Computed values

GGA-PBEsol predicts that As substituting for O (site 2 of 3) in Ruddlesden–Popper Sr3Ti2O7 (I4/mmm) (1 in 14) has a M_tot per cell of 1.002 Bohr magnetons and a largest single-site spin moment (m_max) of 0.357 Bohr magnetons.
r²SCAN predicts that a neutral v(Br) center (next to 2 Ge and 1 Pb) in a sheet of Br6Ge2Pb (27-atom supercell) (remark: doubtful) has a M_tot per cell of 1 Bohr magnetons.